Simulation summary

ScZr2In3 (100) (Cmmm, No. 65), d_slab = 8.8 Å
functional: MS0
density of states within about 0.2 eV of the Fermi energy: 0.873 states/eV per atom

TaVMoC2 (11-20) (R3m, No. 160), d_slab = 6.0 Å
functional: N12
density of states within about 0.2 eV of the Fermi energy: 0.762 states/eV per atom

Hf3Pd5 (110) (P4/mmm, No. 123), d_slab = 7.2 Å
functional: DFT-HSE06
remark: doubtful
density of states within about 0.2 eV of the Fermi energy: 0.391 states/eV per atom

TaNb2W2Mo (010) (Amm2, No. 38), d_slab = 6.8 Å
functional: DFT-HSE06
density of states within about 0.2 eV of the Fermi energy: 0.765 states/eV per atom

SrCuAsF (100) (P4/nmm, No. 129), d_slab = 10.2 Å
functional: DFT-r2SCAN
density of states within about 0.2 eV of the Fermi energy: 0.299 states/eV per atom

Au2Sn (101) (I4/mmm, No. 139), d_slab = 13.6 Å
functional: r2SCAN+SOC
density of states within about 0.2 eV of the Fermi energy: 0.329 states/eV per atom

Ni2H (10-11) (P-3m1, No. 164), d_slab = 9.6 Å
functional: HSE12s
density of states within about 0.2 eV of the Fermi energy: 0.147 states/eV per atom
spin polarization near the Fermi level: -8.53 %
largest on-site spin moment: 0.978 Bohr magnetons

RhNi3Al4 (110) (P4/mmm, No. 123), d_slab = 4.1 Å
functional: DFT-HSE06
remark: doubtful
density of states within about 0.2 eV of the Fermi energy: 0.483 states/eV per atom

Zr2IrP (P21/m), (001) surface, 7.1 Å film
functional: r2SCAN+SOC
density of states within about 0.2 eV of the Fermi energy: 0.456 states/eV per atom

Ni3GeSe4 (100) (I-42m, No. 121), d_slab = 13.4 Å
functional: DFT-HSE06
density of states within about 0.2 eV of the Fermi energy: 0.458 states/eV per atom

Ga2AlN2As (Imm2)
functional: DFT (LDA)
density of states within about 0.2 eV of the Fermi energy: 0.102 states/eV per atom

ScSe (11-20) (P-6m2, No. 187), d_slab = 16.3 Å
functional: rev-vdW-DF2
density of states within about 0.2 eV of the Fermi energy: 1.114 states/eV per atom

Ba4SrZn5 (P4/mmm)
functional: DFT-HSE06
density of states within about 0.2 eV of the Fermi energy: 0.696 states/eV per atom

YZn4Ga2 (Cmmm)
functional: r2SCAN-L
density of states within about 0.2 eV of the Fermi energy: 0.295 states/eV per atom

Hf4AlP (100) (I422, No. 97), d_slab = 13.1 Å
functional: HISS
density of states within about 0.2 eV of the Fermi energy: 0.362 states/eV per atom

RhIn4 (001) (P4/mmm, No. 123), d_slab = 12.0 Å
functional: DFT-r2SCAN
remark: doubtful
density of states within about 0.2 eV of the Fermi energy: 0.438 states/eV per atom

monoclinic Ni3Se4 (001), d_slab = 5.3 Å
functional: DFT-PBEsol
density of states within about 0.2 eV of the Fermi energy: 0.822 states/eV per atom

Cu2Sb3 (10-11) (R-3c, No. 167), d_slab = 8.4 Å
functional: DFT (LDA)
density of states within about 0.2 eV of the Fermi energy: 0.496 states/eV per atom

Ta2MoGe2Si4 (001) (C2, No. 5), d_slab = 6.6 Å
functional: DFT-r2SCAN
density of states within about 0.2 eV of the Fermi energy: 0.724 states/eV per atom

Ag2CuSnTe4 (100) (I-42m, No. 121), d_slab = 6.1 Å
functional: HISS
density of states within about 0.2 eV of the Fermi energy: 0.431 states/eV per atom

V2NAs (11-20) (P63/mmc, No. 194), d_slab = 7.6 Å
functional: DFT-HSE06
density of states within about 0.2 eV of the Fermi energy: 0.380 states/eV per atom

CaMgYZn (P4mm, No. 99)
functional: DFT (LDA)
density of states within about 0.2 eV of the Fermi energy: 0.898 states/eV per atom
mean magnitude of the group velocity on the Fermi surface: 2.753 10⁵ m/s

YAu2Al2 (100) (I4/mmm, No. 139), d_slab = 6.1 Å
functional: DFT-r2SCAN
density of states within about 0.2 eV of the Fermi energy: 0.648 states/eV per atom

NiAgCu2 (11-20) (R3m, No. 160), d_slab = 7.9 Å
functional: DFT (LDA)
density of states within about 0.2 eV of the Fermi energy: 0.657 states/eV per atom
spin polarization near the Fermi level: -28.79 %
largest on-site spin moment: 0.405 Bohr magnetons